Calculated properties

Calculations on Mg<sub>2</sub>VO<sub>3</sub> (space group P-3m1) with Boltzmann equation in the hybrid HSE06 yield an off-diagonal share of the lattice thermal conductivity at 300 K in an HSE06 BTE calculation of 0.82 % and a mean relative phonon linewidth at 300 K (BTE, HSE06) of 0.64 %.
Calculations on Sr<sub>2</sub>ZnS<sub>3</sub> (space group Pnma) with Boltzmann equation in the hybrid HSE06 yield an off-diagonal share of the lattice thermal conductivity at 300 K in an HSE06 BTE calculation of 11.46 %, a κ<sub>ph</sub> anisotropy ratio (max/min, 300 K, HSE06-BTE) of 2.05, a smallest eigenvalue of the HSE06 κ<sub>l</sub> tensor at 300 K of 1.28 W m⁻¹ K⁻¹, a mean relative phonon linewidth at 300 K (BTE, HSE06) of 2.29 % and a direction-averaged lattice thermal conductivity κ<sub>lat</sub> at 300 K from the HSE06 phonon BTE of 1.77 W m⁻¹ K⁻¹.
Calculations on Ba2YInTe5 (space group Cmc21) with Boltzmann equation in the hybrid HSE06 yield an off-diagonal share of the lattice thermal conductivity at 300 K in an HSE06 BTE calculation of 11.00 %, a lattice thermal conductivity anisotropy κ<sub>max</sub>/κ<sub>min</sub> at 300 K (HSE06) of 3.4, a smallest eigenvalue of the HSE06 κ<sub>l</sub> tensor at 300 K of 0.50 W m⁻¹ K⁻¹, a mean relative phonon linewidth at 300 K (HSE06) of 2.1 % and a direction-averaged lattice thermal conductivity κ<sub>lat</sub> at 300 K from the HSE06 phonon BTE of 0.97 W m⁻¹ K⁻¹.
Calculations on defect chalcopyrite CoGa<sub>2</sub>S<sub>4</sub> with Boltzmann equation in the hybrid HSE06 yield an off-diagonal share of the lattice thermal conductivity at 300 K in an HSE06 BTE calculation of 0.34 % and a mean relative phonon linewidth at 300 K (BTE, HSE06) of 0.64 %.